Computed values

We ran PBEsol on trigonal Cd1 Mg1 O3 Zn1 in P3m1 and found that its conduction-band effective mass is 0.16 m_e.

We ran HSE06 on ZnIn4Sb4S in R3m (remark: doubtful: the gap is so narrow that the bands may be inverted) and found that its conduction-band effective mass is 0.04 m_e.

We ran OFR2 on cubic Ba1 F6 Fr2 Sr1 in Fm-3m and found that its conduction-band effective mass is 0.41 m_e.

We ran SCAN on rhombohedral Cs1 K1 S1 in R-3m and found that its conduction-band effective mass is 0.37 m_e.

When orthorhombic Al3 Ga1 N5 Y1 in Imm2 is calculated with TASK, the conduction-band effective mass is 0.55 m_e.

We ran r²SCAN-L on CsO4Br in F-43m and found that its conduction-band effective mass is 0.73 m_e.

We ran PBEsol+D3 on SnZn3Se2STe in Cm and found that its conduction-band effective mass is 0.26 m_e.

When CsRbAu2H6 in I-4m2 is calculated with optPBE-vdW (remark: doubtful), the conduction-band effective mass is 0.47 m_e.

When tetragonal As3 Cs1 Mg4 in P4/mmm is calculated with r2SCAN, the conduction-band effective mass is 0.35 m_e.

We ran r2SCAN on CaMgTe2 in R-3m and found that its conduction-band effective mass is 0.35 m_e.

When cubic Cu1 Li1 Se1 in F-43m is calculated with PBEsol, the conduction-band effective mass is 0.08 m_e.

We ran PBEsol on BeZn4Se5 in R3m and found that its conduction-band effective mass is 0.12 m_e.

We ran PBEsol on orthorhombic Li1 N1 O1 Si1 in Pmmn and found that its conduction-band effective mass is 0.54 m_e.

When cubic Ge1 Li1 Ru1 Ta1 in F-43m is calculated with r2SCAN, the conduction-band effective mass is 0.38 m_e.

When Zn2PCl2 in C2/m is calculated with MS0 (remark: doubtful: the cell isn't fully relaxed), the conduction-band effective mass is 0.41 m_e.

When monoclinic Cu2 Ga1 In1 O4 in P2/m is calculated with r2SCAN, the conduction-band effective mass is 0.49 m_e.